* gaseous SiFClI2⁺, doublet, cation of: chlorofluorodiiodosilane: ωB97X-D3(BJ) I–Si–I valence angle 84 °